Computed values

crystal & space group & functional & result \\
\hline
B2 NiHf & Pm-3m & mBEEF & V/N 15 Å³/atom \\
LaEuMn$_2$O$_6$ & P4/mmm & DFT (PBEsol) & formation energy from the elements -2.6 eV per atom \\